Simulation summary

Calculations on a (010)-oriented ZrNb2C3 surface [#71] (9.0 Å thick) with HSE06 yield a WF of 3.4 eV.
With rev-vdW-DF2, we obtain for a (010)-oriented Hf3TaNb2C6 surface [#12] (9.6 Å thick) a WF of 3.9 eV.
Calculations on a (001)-oriented Ti3Rh surface [#63] (4.4 Å thick) with rev-vdW-DF2 yield a WF of 4.2 eV.
Calculations on a (100)-oriented ZrMnPt2 surface [#119] (7.8 Å thick) with PBEsol yield a WF of 4.4 eV.
Calculations on a (110)-oriented AgCuAl3 surface [#107] (11.9 Å thick) with MGGAC yield a WF of 4.5 eV.
Calculations on a (10-10)-oriented PdAu3Cu2In3 surface [#189] (6.6 Å thick) with PBEsol yield a WF of 4.8 eV.
Calculations on the (110) surface of Ti5Pd [P4/mmm] (6.1 Å film) with HSE12s yield a WF of 4.0 eV.
With r2SCAN, we obtain for Sb_S (site 3 of 3) in a sheet of ordered PtS1.5Se0.5 (1 in every 18 substituted) (remark: doubtful) a WF of 6.1 eV.
Calculations on a slab model of the (11-20) surface of Mg2InN (film thickness ~8 Å, plane indexed on the ordered lattice) with EV93 yield a WF of 3.4 eV.
Calculations on a (100)-oriented ZrCo2P2 surface [#139] (7.3 Å thick) with r2SCAN (remark: doubtful) yield a WF of 4.6 eV.
With r²SCAN+rVV10, we obtain for a (10-10)-oriented VCu2 surface [#191] (7.2 Å thick) a WF of 5.1 eV.
Calculations on a (100)-oriented GdMn2Si2 surface [#139] (3.9 Å thick) with HSE06 (remark: doubtful) yield a WF of 4.0 eV.
With r2SCAN, we obtain for a (010)-oriented Sc2FeSi2 surface [#12] (5.9 Å thick) a WF of 4.1 eV.
Calculations on a (010)-oriented CoPt3Ni2 surface [#65] (5.7 Å thick) with GAM yield a WF of 5.0 eV.
Calculations on a (001)-oriented SrPt4Ga2 surface [#136] (10.0 Å thick) with HSE06 yield a WF of 4.1 eV.
Calculations on the (001) surface of TiV2Si6 [C222] (12.8 Å film) with LDA yield a WF of 4.4 eV.
With HSE06, we obtain for a (101)-oriented YScAs surface [#129] (10.8 Å thick) a WF of 2.8 eV.
With PBEsol, we obtain for a (11-20)-oriented hafnium lead carbide MAX phase surface (8.3 Å thick) a WF of 3.7 eV.
With r2SCAN, we obtain for a slab model of the (0001) surface of MnPt2Ni9 (parent-cubic {111} orientation, with a thickness of about 12 Å) a WF of 4.9 eV.
Calculations on a (100)-oriented LaNiRuGe2 surface [#119] (12.2 Å thick) with HSE06 yield a WF of 3.7 eV.
With MS0, we obtain for a slab model of the (10-10) surface of CuIn (with a thickness of about 11 Å) a WF of 4.4 eV.
With vdW-DF-cx, we obtain for a (110) film of WRh8 (about 11 Å thick ({100} on the underlying cubic axes), with Pt for the outermost Rh) a WF of 5.3 eV.
Calculations on a (110)-oriented BeSiSb2 surface [#122] (10.2 Å thick) with PBEsol (remark: doubtful) yield a WF of 4.7 eV.
Calculations on a (110)-oriented Mg5Ag4Cu surface [#123] (9.1 Å thick) with PBEsol yield a WF of 4.0 eV.
With PBEsol, we obtain for a (100)-oriented CaIrPtSi2 surface [#129] (4.1 Å thick) a WF of 4.2 eV.
With r2SCAN, we obtain for a (100) film of Au2Cu8Si (about 13 Å thick (on the ordered crystal's own axes), with Pt for the outermost Au) a WF of 4.9 eV.
With PBEsol, we obtain for a (101)-oriented Ti2Ge surface [#140] (11.7 Å thick) a WF of 3.7 eV.
Calculations on a (110)-oriented Nb2MoNi surface [#123] (4.5 Å thick) with HSE06 yield a WF of 4.3 eV.
With r2SCAN, we obtain for a (110)-oriented PtCu4 surface [#139] (7.7 Å thick) a WF of 4.9 eV.
Calculations on a (001)-oriented V11Pt surface [#71] (18.7 Å thick) with r²SCAN+SOC yield a WF of 4.8 eV.
Calculations on a (11-20)-oriented ordered Sr0.5Ca0.5ZnSn surface [#156] (9.3 Å thick) with PBEsol yield a WF of 3.4 eV.
Calculations on a (001)-oriented Ag2ClF2 surface [#70] (7.1 Å thick) with r2SCAN yield a WF of 6.6 eV.